rhombohedral C4Mg3O12Pb (space group #155) was studied in r2SCAN shifted to the HSE06 gap + SOC, where its refractive index n (λ → ∞) equals 1.75, its ε_inf equals 3.05, its index of refraction n for 589 nm light equals 1.77, its double refraction at long wavelengths equals 0.184, its Δn at 589 nm equals 0.195 and its reciprocal dispersive power equals 43.
monoclinic O8Se2TbV (space group #11) was studied in r2SCAN shifted to the HSE06 gap, where its refractive index n (λ → ∞) equals 2.14, its ε_inf equals 4.60, its index of refraction n for 589 nm light equals 2.26, its double refraction at long wavelengths equals 0.270, its Δn at 589 nm equals 0.406 and its reciprocal dispersive power equals 9.2.